First-principles data

According to TASK on r2SCAN geometries, crystalline germanium (Fd-3m) doped to 1.4×10²¹ cm⁻³ with substitutional titanium (3.12 atomic percent) (periodic dopants in charge state q = 0, undoped lattice parameters from r2SCAN, w/o SOC, CB edge taken as E<sub>c</sub>(L)) (remark: not checked against measurements) has a ΔE on doping of the lowest split VBM level of -0.298 eV, a weight of the lowest split VBM level in the spectral function of 79 %, a ΔE on doping of the 2nd-lowest split VBM level of 2.111 eV and a spectral weight of the second-lowest sublevel of the split valence band edge of 12 %. According to hybrid DFT (HSE06), Na on Ge's site in Ge4SeS3 (space group P-1) (an ordered alloy, on the 2i site with 3 S neighbours at a mean 2.44 Å) has a distance between Na and its nearest neighbor S in the -1 charge state of 2.75 Å and a Na displacement from the ideal lattice site, charge state -1 of 0.26 Å. At the rev-vdW-DF2 level, SiH<sub>2</sub>I adsorbed on Si-terminated tetragonal WSi<sub>2</sub>(112) precovered with 4.8 CH<sub>3</sub> per nm² (1.24 nm² of surface per periodic cell) (remark: this method missed its lab check on clean surfaces; the surface itself rearranges) shows an E<sub>form</sub> (ref. SiH<sub>4</sub>(g), HI(g), H<sub>2</sub>(g)) of -1.18 eV. According to rev-vdW-DF2, solid Ga2(CH2SiMe3)4(OiPr)2 (CH2SiMe3 has SMILES C[Si](C)(C)[CH2-]) (molecular solid in P-1, primitive cell of 2 formula units, assumed to pack like the corresponding indium compound) has an average gallium–oxygen bond length of 1.990 Å, an average gallium–carbon bond length of 1.984 Å, a smallest intermolecular C–H separation of 2.77 Å, a shortest intermolecular d(C···C) of 3.39 Å and a shortest intermolecular d(H···H) of 2.26 Å. According to r2SCAN on r2SCAN+rVV10 geometries, one H2 molecule in GeO<sub>2</sub> glass (lowest-energy site in one cell, centered 3.03 Å from the nearest atom of the pristine glass, shortest contact H–O 2.83 Å) (remark: not checked against measurements; a learned potential made the glass) has an E(host + dissolved gas) − E(host) − E(free gas) of -0.04 eV. At the hybrid DFT (HSE06) level, La on Zr's site next to Ta on Hf's site in HfZrO4 (space group Pc) (an ordered alloy, in its lowest form at each charge) (remark: not checked against measurements) shows a defect relaxation volume in charge state -1 at E<sub>F</sub> = E<sub>VBM</sub> of 12.1 Å^3 and an Ω<sub>rel</sub> for q = -1 with E<sub>F</sub> at the conduction-band minimum of 10.4 Å^3. At the transition-state theory on RPBE//r2SCAN+rVV10 level, the reaction O-H* + O-AlMeCl* → (O)2AlCl* + CH4 (later ligand exchange; following O-H* + AlMe2Cl → O-AlMeCl* + CH4; the grafted Al is bonded to one O and two OH of the surface) on amorphous Ta2O5 with 4.7 OH per nm² (1.27 nm² cell) (remark: r2SCAN+rVV10 missed its lab check on barriers; one patch of a glass that a learned potential made) shows a log k (base 10, s⁻¹), 100 °C of 0.3, a log k (base 10, s⁻¹), 200 °C of 2.8, a log k (base 10, s⁻¹), 300 °C of 4.4 and a log k (base 10, s⁻¹), 400 °C of 5.5. According to r2SCAN molecular dynamics, one impact of a neutral 25 eV Ar atom on ML WSe<sub>2</sub> (perpendicular impact aimed 0.51 Å off the topmost Se and 1.48 Å off W 1.7 Å under the top, slab held at 0 K, depths counted downward from the highest host atom, negative above it) (remark: one trajectory, not a mean) has a depth z of the projectile 1.2 fs into the simulation of -3.82 Å, a depth z of the projectile 7.1 fs into the simulation of -3.17 Å, a depth z of the projectile 13 fs into the simulation of -2.52 Å, a depth z of the projectile 19.3 fs into the simulation of -1.88 Å, a depth z of the projectile 27.1 fs into the simulation of -1.30 Å and a depth z of the projectile 28.8 fs into the simulation of -1.25 Å. According to DFT (r2SCAN), C_O with an additional H near the a-SiO<sub>2</sub>/a-InGaZnO<sub>4</sub> interface, model 2 (z = 1.7 Å into amorphous SiO<sub>2</sub>, with z = 0 at interface 1) (remark: one site in one model; includes a wider rearrangement of the stack; an unsure charge correction; not checked against measurements) has a binding energy of H relative to a free H atom (positive if bound), Fermi level at midgap of amorphous InGaZnO<sub>4</sub> of 3.12 eV. According to rev-vdW-DF2, an ordered monolayer of the amine C8H19N (R-NH2 → RNH2*, R = octyl) on bare Ta(110) (4.35 molecules per nm², 1 per cell) (remark: this kind of calculation missed its lab check) has a monolayer thickness (top atom of the uncoated surface to top atom of the molecules, excluding H) of 11.2 Å. At the r2SCAN-D4//ωB97X-D3(BJ) level, the gas-phase insertion MoCp2Cl2 + SiH2 → Mo(SiH2Cl)Cp2Cl (remark: the same calculation in ωB97M-V missed its lab check on transition metals' reaction enthalpies) shows a ΔH of reaction at 298 K of -343.1 kJ/mol. At the HSE06-D3//r2SCAN+rVV10 level, Ta(NMe2)5 adsorbed on bare hexagonal La2O3(0001) (0.83 intact molecules per nm²) (remark: not checked against measurements) shows a ΔE<sub>ads</sub> (negative means binding) of -1.91 eV. At the DFT (r2SCAN) level, Be substituting for Ga at an undissociated screw dislocation in AsGa (space group F-43m) (Burgers vector 1/2⟨110⟩, line along ⟨110⟩, core structure: glide set, reconstructed with a double period, one defect per 16.0 Å of line) (remark: this method missed its lab check in Si) shows a dislocation binding energy for a Fermi level 0.14 eV above the valence band maximum, positive if attractive of 0.45 eV and a dislocation binding energy for a Fermi level 0.79 eV above the valence band maximum, positive if attractive of 0.08 eV. At the r2SCAN-D4//ωB97X-D3(BJ) level, the protolytic elimination of HI from SiH<sub>2</sub>I<sub>2</sub> + PH<sub>3</sub> to form PH<sub>2</sub>SiH<sub>2</sub>I in the gas phase shows a ΔH of reaction at 298 K of 51.5 kJ/mol. According to r2SCAN on HSE06 geometries, the Mg–Al complex (MgSi–AlSi) in beta-N<sub>4</sub>Si<sub>3</sub> (space group P6<sub>3</sub>/m) (charge 0, spin 1/2, about C1 symmetry, nucleus: N with 3 Si at 1.72 to 1.73 Å, 2.74 Å from the atom with the most spin) (remark: in a test radical the isotropic part was over 25% off the all-electron value) has a ¹⁴N isotropic hyperfine coupling constant of 1.74 MHz and a ¹⁴N anisotropic hyperfine constant b (A∥ = a + 2b) of 2.14 MHz. At the harmonic transition-state theory on optB88-vdW//rev-vdW-DF2 level, the reaction Ti(CH<sub>3</sub>)Cl* → TiCl* + CH<sub>3</sub>* on Al-terminated Al<sub>3</sub>Ti(110) precovered with 5.7 Al(CH<sub>3</sub>) per nm² (1.4 nm² of surface per periodic cell) (remark: the same calculation in rev-vdW-DF2 missed its lab check on clean surfaces' barriers; the layer has a lower arrangement that the search missed; the saddle has no imaginary mode on a rigid slab; the search may have missed a lower arrangement of the layer) shows a log10 k<sub>fwd</sub> (s⁻¹) at 200 °C of 5.6, a log10 k<sub>fwd</sub> (s⁻¹) at 300 °C of 6.9 and a log10 k<sub>fwd</sub> (s⁻¹) at 400 °C of 7.8. According to hybrid DFT (HSE06), the La–F complex (LaZr–FO) in monoclinic O<sub>2</sub>Zr (charge +1, spin 1/2, on the O site with 3 Zr at a mean 2.09 Å, about C1 symmetry, nucleus: O with 3 Zr at 2.15 to 2.25 Å and 1 La at 2.40 Å, 4.48 Å from the atom with the most spin) (remark: a lower, rearranged state exists) has a principal component of A(¹⁷O) with the smallest absolute value of -1.13 MHz, a principal component of A(¹⁷O) with the second-largest magnitude of -1.16 MHz, a principal component of A(¹⁷O) with the largest absolute value of -7.14 MHz and a core contribution to the ¹⁷O Fermi contact term of 1.64 MHz. According to r2SCAN with semicore states, an O atom (bonded to 3 In at 2.07 to 2.14 Å) in amorphous indium zinc oxide with an atomic In:Zn ratio of 5:1 (quenched, defect-free, sample ID 3) (remark: such values missed their lab check; a learned potential made the glass) has a NQCC C_Q for ¹⁷O of 5.11 MHz. At the hybrid DFT (HSE06) level, the N–Mo complex (NO–MoIn) in c-In<sub>2</sub>O<sub>3</sub> (charge +1, spin 1/2, on the In site with 6 O at a mean 2.19 Å, about C1 symmetry, nucleus: In with 5 O at 2.16 to 2.19 Å and 1 N at 2.40 Å, 3.31 Å from the atom with the most spin) shows an indium-115 quadrupole coupling constant eQV_zz/h of 181 MHz, an EFG asymmetry parameter η of 0.43, a site spin magnetisation (Voronoi-cell integration) of 0.001 electrons and a s-projected spin magnetization within the atom's PAW sphere of 0.002 electrons. According to DD-RSH-CAM, the Mn interstitial (Mn<sub>i</sub>) in cristobalite-like GeSe<sub>2</sub> (space group I-42d) has a distance between Mn and its nearest neighbor Se in the +2 charge state of 2.61 Å, a distance between Mn and its nearest neighbor Se in the 0 charge state of 2.52 Å and a distance between Mn and its nearest neighbor Se in the -2 charge state of 2.52 Å. According to HSE06-D3(BJ)//r2SCAN+rVV10, the etch step (*Si)SiCl3 + Br(g) → *Si• + SiBrCl3(g) (Br• breaking the last Si-Si back bond; once the site has reacted with 2 Cl2) on Si(100)-(2×1), with one Cl on each dimer atom (1.18 nm² cell) (remark: this method missed its lab check on barriers; a lower path may exist; includes the strain of a crowded layer; its electronic state is in doubt; semilocal DFT tends to lower or remove radicals' barriers) has a transition-state energy relative to the adsorbed products of 4.47 eV. At the rev-vdW-DF2 level, atomic H on the stepped Rh(211) surface (1.4 H atoms/nm², most stable site) shows a H vibrational frequency (lowest of three modes, frozen lattice) of 279 cm-1, a frequency ν of the second stiffest of the three localized H modes with the host held fixed of 1033 cm-1 and a H local vibrational mode (LVM) frequency, highest of three, host frozen of 1293 cm-1. According to DD-PBE0 on HSE06 geometries, the H–Ca complex (H<sub>i</sub>–Ca<sub>Al</sub>) in 2H-AlN (+1 charge state, S = 1/2, symmetry close to C1) has a total net spin on aluminum atoms of 0.00 electrons, a total net spin on calcium atoms of 0.05 electrons, a total net spin on hydrogen atoms of 0.00 electrons and a total net spin on nitrogen atoms of 0.95 electrons. According to hybrid DFT (HSE06), the Be–B complex (BeSi–BC) in 4H-CSi (space group P6<sub>3</sub>mc) (4H polytype, charge 0, spin 1/2, on the hexagonal site of Si and the quasi-cubic site of C, about Cs symmetry, nucleus: Si with 3 C at 1.87 to 1.90 Å and 1 B at 1.93 Å, 1.93 Å from the atom with the most spin) (remark: this charge is never the stable one; probably depends on the cell's size; the isotropic part lacks core polarization) has an isotropic part of the ²⁹Si hyperfine tensor of 10.4 MHz and an anisotropic ²⁹Si hyperfine constant b (A∥ = a + 2b) of 0.32 MHz. At the DD-r2SCAN level, a B-on-N antisite defect (BN) in hexagonal BN (net magnetization 1 μB (q = -1), 0 μB (q = -2)) shows a (−1/−2) CTL above the VBM of 5.44 eV and a (−1/−2) CTL below the CBM of 1.30 eV. At the HSE06 on r2SCAN geometries level, an O atom (bonded to 1 In and 3 Zn; 2.85 Å from the defect) at interstitial H (charge -1; as H on metal; nearest metals Zn at 1.6 Å, Zn at 1.7 Å, Zn at 2.9 Å, Zn at 3.2 Å and Zn at 3.2 Å) in amorphous indium zinc oxide with an atomic In:Zn ratio of 1:5 (remark: such values missed their lab check; a learned potential made the glass; usually not the lowest form at this charge; includes a lasting rearrangement of the glass) shows a NQCC C_Q for ¹⁷O of -2.23 MHz. According to DFT-PBEsol, a single Ti adatom on α-cristobalite SiO2(101) with 2.4 OSiMe3 and 2.4 OH per nm² (unreacted with the surface) (remark: the same calculation in r2SCAN+rVV10 missed its lab check; may include a change of the surface itself; an atom lies within the surface) has a binding energy relative to the free atom (positive = bound) of 1.02 eV. According to LAK on r2SCAN geometries, a Ga atom (bonded to 4 O at 1.86 to 1.89 Å) in amorphous indium gallium oxide with an atomic In:Ga ratio of 1:5 (quenched, defect-free, sample ID 3) (remark: such values missed their lab check; a learned potential made the glass) has a C_Q (e²qQ/h) of ⁷¹Ga of 21.2 MHz. According to PBEsol ΔSCF on HSE06 geometries, an N atom (bonded to 3 Si at 1.70 to 1.78 Å; 1.8 Å from the defect's centre; 3.7 Å into the amorphous Si3N4 from the interface at the N face (000-1) of Al0.25Ga0.75N) at a Si dangling bond (backed by three N) (charge 0; spin moment 1 μB; 5.1 Å into the amorphous Si3N4 from the interface at the N face (000-1) of Al0.25Ga0.75N) in a stack of Si<sub>3</sub>N<sub>4</sub>/Al<sub>0.25</sub>Ga<sub>0.75</sub>N (polar faces) (remark: atoms' shifts narrowly missed their lab check; one small model of the interface; includes this model's interface dipole) has an initial-state N 1s CLS vs. the mean line of the defect-free Al<sub>0.25</sub>Ga<sub>0.75</sub>N interior of -0.55 eV and a screening contribution to the N 1s core-level shift, referenced to the average inside the Al<sub>0.25</sub>Ga<sub>0.75</sub>N without the defect of 0.53 eV. According to PW6B95-D3(BJ)//ωB97X-D3(BJ), the gas-phase ligand-exchange reaction HfH<sub>2</sub>F<sub>2</sub> + BH<sub>3</sub> → HfH<sub>3</sub>F + BH<sub>2</sub>F (remark: not checked against measurements) has a ΔH of reaction at 298 K of 89.6 kJ/mol. At the rev-vdW-DF2 level, atomic Si adsorbed on Si-terminated IrSi(011) (axes b < a < c) precovered with 7.6 Si per nm² (1.57 nm² of surface per periodic cell) (remark: this method missed its lab check on clean surfaces) shows an E<sub>f</sub> (vs. SiH<sub>4</sub>(g), H<sub>2</sub>(g)) of -0.43 eV and a coverage-induced change in adsorption energy from the clean surface (positive if weaker) of 0.30 eV. At the HISS + one-dimensional multiphonon theory with HSE06 coupling level, Ti on Ga's site in zinc-blende GaSb (space group F-43m) (net spin 1 μB at charge 0 and 2 μB at charge -1) (remark: from an extrapolated curve; other routes probably dominate; such values missed their lab check badly, and real capture can be far faster) shows a direct multiphonon-emission cross section for valence-band hole capture at 300 K, q = -1 of 8.6e-24 cm².